DFT results

Formula	Space group	System	Method	Remark	Calculated band gap [eV]	lab value
C4H6O2	Fdd2	at 8 GPa	optPBE-vdW	-	4.59	-
La3AsOS2	C2/m	-	HSE	-	0.90	-
Mo3VS8	P-6m2	-0.75% (0001) biaxial strain	vdW-DF2	-	0.00	-
CsNaZnS2	C2/c	-	SCAN+rVV10	-	2.97	-
Sr4Pd8Bi3Sb	Fmm2	-3% (010) biaxial strain	HSE	-	0.00	-
ordered Mg0.5Cd0.5GeO2	Pmm2	-	HSE	-	1.02	-
NaCrSe2	P-3m1	-	HISS	-	1.84	-
Cu4InAl	C2/m	-	HSE	-	0.00	-
Ga2PAs	Cm	-	HSE	-	2.05	GaP0.5As0.5 (alloy, F-43m): band gap = 2.05 eV
Ba2Ag4InSi3	P-4m2	-	HISS	-	0.00	-
CSe2	Pnma	-	HSE06+D3(BJ)	-	2.77	-
L21 FeNi2Ga	-	moments aligned ↑↑↓↓	GGA-PBEsol	-	0.00	-
Cd2SnSe3S	Cc	-	HSE	-	0.61	-
ordered Ga0.5Al0.5As	P3m1	using the GaAlP2 cell parameters	evGW0@r²SCAN	-	1.84	-
Ba2IrPtSe6	Fm-3m	at 4 GPa	MS0	-	0.00	-
Ga3AlAs3Sb	R3m	-2.4% biaxial strain in the (0001) plane	SCAN	doubtful: the gap is so narrow that the bands may be crossed or inverted	0.05	-
FeMg6Ge2	P-62m	-	HSE	-	0.00	-
Zn6SSeTe4	Cm	-	DD-RSH-CAM+SOC	-	2.13	-
TaNi4Al5	P4/mmm	(001) in-plane biaxial strain of +1.5%, no out-of-plane cell relaxation	HSE	-	0.00	-
Nb3Si2	P4/mbm	-	SG4	-	0.00	-
BaGaBO4	Pnma	-	evGW0@PBEsol	-	5.82	-
MnFe3PtNi	Pmm2	at 7.5 GPa	HSE12	-	0.00	-
CS2	Pa-3	at 2 GPa	HSE06+D3	-	3.91	-
ordered NdIn0.5Ga0.5	P4/mmm	-	PBEsol+SOC	-	0.00	-
Mo2VSi2	P4/mbm	-	WC	-	0.00	-
ordered Hf0.5Zr0.5S1.75Se0.25	P3m1	-	HSE03	-	0.98	-
Zn2Cd4Se3Te3	Cm	-	DFT-LDA	-	0.25	-
MgMn4S3Se2	R3m	on the lattice of MgCd4S3Se2	HSE12	-	1.99	-
Sr2Fe2OSe2F2	I4/mmm	spin-paired calculation	GGA-PBEsol	-	0.00	-
CaP2GeO6	R-3	-	SCAN	doubtful: the cell's symmetry or starting geometry may have kept it from a lower structure	0.00	-
ordered YSc0.5Al0.5N2	C2/m	-	r²SCAN	-	0.71	-
beta-KrF2	P4_2/mnm	at 3 GPa	HSE06+D3	-	4.92	-